Simulation summary

β-Ga2O3 in No. 12, beryllium replacing gallium, lowest-energy configuration for each charge state; DFT (r2SCAN) (remark: not checked against measurements); relaxation volume in charge state -1 with the Fermi level at the valence band maximum -6.9 Å³; relaxation volume of the defect with charge -1, electron chemical potential at the CBM -14.1 Å³; change in formation energy per unit tensile biaxial strain in the (001) plane for charge state -1 with the Fermi level at the valence band maximum 98 meV/%; strain derivative of the defect formation energy under uniaxial tension along [100], charge state -1, Fermi level at the VBM 8 meV/%
SiH2Cl* → SiH2* + Cl* on the Si-terminated NbSi2(10-12) surface; r²SCAN+rVV10//rev-vdW-DF2 (remark: the same calculation in rev-vdW-DF2 missed its lab check); forward barrier Ea,fwd, referenced to the adsorbed reactant 0.30 eV
β-Ga2O3 (C2/m) with Nb on 4.17% of the Ga sites (1.6×10²¹ cm⁻³), periodic array of neutral dopants, site beside 6 O, at the undoped r2SCAN lattice, site symmetry m, no spin-orbit coupling; DFT (r2SCAN) (remark: the same calculation in HSE06 missed its lab check; dopant states pin the Fermi level, so the carrier count is an estimate); ΔEBM (pristine host, rigid-band model, equal electron density) 0.785 eV; m*_opt (undoped host, rigid bands, same electron concentration) 0.379 m0; unscreened plasma energy of the undoped host in the rigid-band approximation at the same electron concentration 1.42 eV
bare Ru(0001), HfI4 adsorbed on a full inhibitor layer of trimethoxy(propyl)silane (bound by Si(nPr)(OMe)3 → SiC6H15O3* + ½ H2; 1.9 per nm²), 1.57 nm² cell, gas at 10 Pa; transition-state theory on optB88-vdW//r²SCAN+rVV10 (remark: not checked against measurements; with estimated vibrations); base-10 logarithm of the equilibrium fractional coverage of the intact adsorbate at 250 °C, without reactions -6.8
Ir in No. 225, uniaxial tension along [100] superimposed on a constant hydrostatic pressure of 8 GPa, other stress components relaxed, stress and strain relative to the hydrostatic state; DFT (r2SCAN); transverse strain perpendicular to the loading direction and to [010] at 1% tensile strain -0.3 %; transverse strain perpendicular to the loading direction and to [010] at 2.5% tensile strain -0.7 %; transverse strain perpendicular to the loading direction and to [010] at 5% tensile strain -1.3 %; transverse strain perpendicular to the loading direction and to [010] at 7.5% tensile strain -1.8 %; transverse strain perpendicular to the loading direction and to [010] at 10% tensile strain -2.4 %
silicon (100)-(2×1) with a single hydrogen on each dimer atom, after 1.7 H per nm² are replaced by bromine, removal of one surface atom as SiBr(g), lateral cell area of 1.18 nm²; RPBE//r²SCAN+rVV10 (remark: not checked against measurements; an upper bound); energy cost of removal at the easiest site found, with any ligands abstracted from the surface 5.31 eV
gaseous Ru(allyl)I(CO)3, name: (allyl)tricarbonyliodoruthenium; ωB97X-D3(BJ); net Hirshfeld charge on the Ru atom 0.30 e; net Hirshfeld charge on the allyl ligand -0.04 e; net Hirshfeld charge on the I atom -0.28 e; lowest CO ligand charge (Hirshfeld) -0.01 e; maximum Hirshfeld partial charge among the CO ligands 0.01 e
a-InGaZnO (In:Ga:Zn = 5:1:3), O atom (neighbours In at 2.11 Å (which has 6 O), In at 2.21 Å (6 O), In at 2.37 Å (6 O), In at 2.38 Å (5 O)), defect-free, melt-quenched sample 2, broadened by 1 eV, energy scale aligned to the experimental peak of ZnO; r²SCAN with half a core hole (remark: not checked against measurements; a learned potential made the glass); O K-edge XANES peak height (absolute cross section, peak 1 of 2) 1.24 Mb; O K-edge absorption cross section at the 2nd of 2 peaks 1.05 Mb
Al2O3 (amorphous, 7.2 surface OH per nm²), Si atom (bonded to 3 H and N) of intact adsorbed SiH3(NEt2), 0.90 nm⁻² coverage; r²SCAN ΔSCF on r²SCAN+rVV10 geometries (remark: not checked against measurements; one small patch, and a learned potential made the glass; the surface is metastable, as it has a lower form); core-level Si 2p3/2 binding-energy shift (relative to Si bonded to 3 H and N in gaseous SiH3(NEt2)) 0.22 eV; initial-state part of the Si 2p3/2 shift (relative to Si bonded to 3 H and N in gaseous SiH3(NEt2)) 1.22 eV; final-state (screening) part of the Si 2p3/2 shift (relative to Si bonded to 3 H and N in gaseous SiH3(NEt2)) -1.00 eV
reaction Br2 + In(OH)2(NH2)(H2O) → NH2Br + InBr(OH)2(H2O) in aqueous solution, in pure water, 1 M undissociated molecules, continuum solvation only; LC-ωPBE-D3(BJ)/SMD//B3LYP-D4 (remark: checked against only a few measurements); Gibbs free energy of reaction at 25 °C -17.7 kJ/mol
low-density amorphous InGaZnO4 (5.53 g/cm³), In atom (with a share of the trapped electrons; neighbours O at 2.06 and 2.14 Å; nearest metal Zn at 2.56 Å; 2.48 Å from the defect) at an O vacancy holding one H (charge -1; as H on metal; the missing O was bonded to 2 In and 1 Ga; nearest metals Ga at 2.0 Å, In at 2.6 Å, In at 2.9 Å, Ga at 2.9 Å and Zn at 3.3 Å); r²SCAN ΔSCF (remark: not checked against measurements; a learned potential made the glass; metals trap two of the electrons, and in HSE06 such forms are almost never as stable as charge +1; without the cell's charged background, about 0.2 eV higher per unit of positive charge); ΔBE(In 3d) relative to the In mean in the defect-free film -0.27 eV
amorphous InGaO_x (In/Ga = 1/5), Ga atom (bonded to 6 O at 1.85 to 2.31 Å), non-defective cell, melt-quench realization 2; LAK on r²SCAN geometries (remark: such values missed their lab check; a learned potential made the glass); C_Q(⁷¹Ga) 27.5 MHz
Ge-I, copper interstitial defect; DD-RSH-CAM (remark: a lower state may be missing; this method missed its lab check); highest thermodynamically stable charge state 1 e; lowest stable net charge 0.00 e
an extra Li atom in amorphous SiO2, Fermi level at mid-gap; DD-PBE0 on r²SCAN geometries (remark: not checked against measurements; a learned potential made the glass); minimum-energy charge state q 1 e
clean TiN(100), surface Ti atom (bonded to 5 N, and to Cl of the adsorbate; 0.1 Å above the adsorbate-free surface's top heavy atom) beside the adsorbed product of the step HfCl4 → HfCl3* + Cl*, 0.86 nm⁻² coverage; PBEsol ΔSCF on r²SCAN+rVV10 geometries (remark: its lab check passed, but had no case like this; the program warned about the relaxation's electronic state; the product may have lower forms); ΔBE(Ti 2p3/2) vs. the substrate peak 0.43 eV
SiH2Cl_ad → SiHCl_ad + H_ad on IrSi (011) (Si-terminated, axes b < a < c); rev-vdW-DF2; length of the breaking Si-H bond in the transition state 2.30 Å; abs(ν_imag) at the TS, rigid slab 359 cm⁻¹; transition-state net Bader charge of the adsorbate 0.63 e; ZPVE correction to the forward barrier height -0.04 eV
SiH3SiH* → SiH3* + SiH* step on the Ni-terminated (100) facet of δ-Ni2Si, indexed with b < a < c; harmonic transition-state theory on r²SCAN+rVV10//rev-vdW-DF2 (remark: the same calculation in rev-vdW-DF2 missed its lab check on barriers); log10(k1/s⁻¹), forward step, T = 200 °C 8.7; log10(k1/s⁻¹), forward step, T = 300 °C 9.3; log10(k1/s⁻¹), forward step, T = 400 °C 9.8; log10 of the backward rate constant in site⁻¹ s⁻¹ at 300 °C and unit coverages 5.1
porous OSG low-k dielectric (SiCOH) with Si:CH3 = 3:2 (represented by Si27C18O45H54), one HCl molecule, at the bottleneck in one periodic cell, closest contact 2.36 Å between H of the gas and H of the glass, opening centred 3.03 Å from the nearest atom of the undisturbed structure; rev-vdW-DF2 on r²SCAN+rVV10 geometries (remark: not checked against measurements; the glass is a bond-switching model; the gas only turns or shifts at the saddle; the top is approximate, as no saddle converged); permeation barrier (highest point on the lowest-barrier path through the glass, relative to the free gas) -0.22 eV; migration barrier from the lowest-energy site to the highest saddle point on the most favorable path through the glass 0.21 eV
AlN(0001) with 75% of the surface Al atoms bearing NH2 and 25% bearing NH3, reaction N-H* + HfCp(NMe2)3 → N-Hf(C5H5)(NMe2)2* + HNMe2 (HfCp(NMe2)3 = (cyclopentadienyl)tris(dimethylamido)hafnium), 1.00 nm² supercell, gas pressure 10 Pa; transition-state theory on rev-vdW-DF2//r²SCAN+rVV10 (remark: this method missed its lab check on sticking probabilities; an upper limit; the final products' energy is unknown; the polar slab has an unscreened field; the product isn't quite the equation's); base-10 logarithm of the per-site net rate in s⁻¹ at 150 °C, assuming no competing reactions -22.2; base-10 logarithm of the per-site net rate in s⁻¹ at 250 °C, assuming no competing reactions -18.8; base-10 logarithm of the per-site net rate in s⁻¹ at 350 °C, assuming no competing reactions -16.5; base-10 logarithm of the per-site net rate in s⁻¹ at 450 °C, assuming no competing reactions -14.8
Si0.5Ge0.5(100)-(2×1):H (one H bonded to each dimer atom), band of the Si-H stretch of SiH bonded to three Ge (one mode per cell) at the reacting site before the step Si-H* + HfCl4 → Si-HfCl3* + HCl, lateral cell size 1.2 nm²; DFT (PBEsol) (remark: not checked against measurements; one random arrangement of the alloy); per-cell infrared absorption intensity for light polarized normal to the surface 14 km/mol
Pca2_1 Hf0.5Zr0.5O2 (111) slab in vacuum (3 cation layers), polar direction c, Hf/Zr/Hf/Zr plane sequence, each surface loses 4 O per 45 Å² cell and gains 2 F per O lost; one-shot HSE06 on r²SCAN+rVV10 orbitals and geometries (remark: not checked against measurements; it may have no barrier to the lower form; only metastable); ionisation energy minus that of the adsorbate-free film (taken from the bulk valence band edge, mean of both sides) 1.71 eV
CF2* → CF* + F* on Rh(211); harmonic transition-state theory on r²SCAN+rVV10//rev-vdW-DF2 (remark: the same calculation in rev-vdW-DF2 missed its lab check on barriers; the slab's lower magnetic state isn't used); log10(k1/s⁻¹), forward step, T = 200 °C 7.3; log10(k1/s⁻¹), forward step, T = 300 °C 8.2; log10(k1/s⁻¹), forward step, T = 400 °C 8.9; log10 of the backward rate constant in site⁻¹ s⁻¹ at 300 °C and unit coverages -0.6
single Mo adatom on Mo(110) under 3% biaxial compressive strain; RPBE (remark: the same calculation in r2SCAN+rVV10 missed its lab check on metal adatoms); adsorption energy relative to the free atom (negative = bound) -4.614 eV
gaseous BF3(NHMe2), name: (dimethylamine)trifluoroboron; ωB97M-V without VV10//ωB97X-D3(BJ); μ 6.21 D